First-principles data

[HSE06] wurtzite AlN [P63mc], Ga on Al's site next to Sc on Al's site: net spin magnetic moment m_s at defect charge 0 = 0 μ_B
[HSE06] orthorhombic perovskite lanthanum scandate, O vacancy, 4c position, (x, y, z) = (0.47, 0.25, 0.6) (remark: further charges may be stable): (+2/+1) thermodynamic transition level above the valence band edge = 3.22 eV, (+2/+1) thermodynamic transition level below the conduction band edge = 2.63 eV, (+1/0) thermodynamic transition level above the valence band edge = 4.18 eV, (+1/0) thermodynamic transition level below the conduction band edge = 1.67 eV
[HSE06] double perovskite Sr2SmSbO6, (0 1 0) facet, O termination above O and SrO, from the bulk band edges (remark: 4f levels left out): electron affinity (EA) = 1.52 eV
[HSE06] hexagonal lanthanum(III) oxide [P-3m1], La vacancy (remark: the host may rearrange around v_La(0)): net spin magnetic moment m_s at defect charge 0 = 1 μ_B
[r2SCAN with HSE06 band edges] BaGeTeO6 [P312], Te vacancy: unpaired-electron count n_unp at a net charge of +3 = 1, unpaired-electron count n_unp at a net charge of +2 = 0.00, unpaired-electron count n_unp at a net charge of +1 = 1, unpaired-electron count n_unp at a net charge of 0 = 0.00, unpaired-electron count n_unp at a net charge of -1 = 1, unpaired-electron count n_unp at a net charge of -2 = 0.00
[r2SCAN+rVV10 with HSE06 band edges] In2Se3 [Cc], F on Se's site, site 4a at 0.12 0.42 0.35, in the growth that favours it most: formation energy at the VBM for charge state +1 = -0.17 eV, formation energy at the VBM for charge state -1 = 2.48 eV
[HSE06] diamond cubic silicon, pair made of an In substitutional and Na at an interstitial site: net spin magnetic moment m_s at defect charge 0 = 0 μ_B
[r²SCAN] Ti3Al0.25In0.75C [Pm-3m], random solid solution: enthalpy of mixing = -2.0 meV/atom, interaction parameter Ω = -0.053 eV per shared site, calculated density = 5.51 g/cc, volume expansion relative to Vegard's rule = 0.0 %
[r²SCAN] LaY3S6 [P21/m]: distance between the nearest yttrium and sulfur atoms = 2.66 Å, distance between the nearest lanthanum and sulfur atoms = 2.94 Å
[r²SCAN] Ba8SrMg2 [C2/m], (5 1 -1) facet, Ba termination above Ba2Mg: azimuthally averaged tensile surface stress = 0.1 N/m
[r2SCAN with HSE06 band edges] SrB2O4 [Pbcn], F on O's site, site 8d at 0.09 0.24 0.59: zero-phonon energy for hole capture at a centre of charge -1 = 4.52 eV, Franck–Condon relaxation energy on hole trapping by the -1 charge state = 2.61 eV, ⟨ħω⟩ (h⁺ capture, initial q = -1) = 77 meV, classical barrier ΔE_b for non-radiative hole capture in the -1 charge state = 0.35 eV, emission peak energy for radiative hole capture in charge state -1 = 1.90 eV, PL FWHM (300 K, hole capture, initial charge -1) = 1.11 eV
[PBE0] monoclinic hafnium dioxide, pair made of Al incorporated on the Hf sublattice and Zr incorporated on the Hf sublattice: (0/-1) thermodynamic transition level above the valence band edge = 1.20 eV